[PET-OMat-S (machine-learned potential)] Sb₃AsP₁₂ in R3m (remark: doubtful: it includes the strain energy of another functional's geometry): ΔE_mix vs. R3m AsP₃ and R3m SbP₃ = 3.717 meV atom⁻¹
[RPA@r2SCAN] SbAsP₆ in Pm (remark: doubtful: it includes the strain energy of another functional's geometry): ΔE_mix vs. R3m AsP₃ and R3m SbP₃ = 4.451 meV atom⁻¹